Computed values

amorphous oxide of In and Ga in the atomic ratio 3:1, In atom (bonded to 6 O at 2.06 to 2.36 Å), defect-free, quenched sample 8 / LAK on r2SCAN geometries (remark: such values missed their lab check, which had only other elements; a learned potential made the glass) / quadrupole coupling C_Q of ¹¹⁵In: -205 MHz
amorphous In-Ga-Zn oxide (In:Ga:Zn = 5:1:6), In atom (bonded to 6 O; 2.92 Å from the defect) at interstitial H (charge +1; as a hydroxyl; nearest metals Zn at 2.4 Å, Zn at 2.4 Å, In at 2.6 Å, Ga at 2.7 Å and In at 2.9 Å) / HSE06 on r2SCAN geometries (remark: such values missed their lab check, which had only other elements; a learned potential made the glass; the sign means little, as η is near 1) / quadrupole coupling C_Q of ¹¹⁵In: 134 MHz